First-principles data

HSE06 at r2SCAN's lattice predicts that a gallium–oxygen defect pair (Ga_Si–O_C) in 4H-CSi (4H host, C1-symmetric defect of net charge -1) (remark: the structure may be metastable in r2SCAN) has a mean O–Si distance (defect O to 2 Si neighbours) of 1.678 Å.